Computed values

r2SCAN gives U3CS (space group #156) a volume of 18.5 Å³/atom.